First-principles data

- ferroelectric orthorhombic ZrO2: BSE on r2SCAN O K-edge XLD 1.19 Mb, energy of the first O K-edge peak below the conduction band minimum (BSE) 0.7 eV